First-principles data

r²SCAN predicts that Ca$_2$LaRh$_9$ [R$\bar{3}$m] has a computed band gap of 0.00 eV.